DFT results

Formula	Symmetry	Method	E_surf [J m⁻²]
Sc₂AsSe(20-21) surface	No. 194	r2SCAN	1.01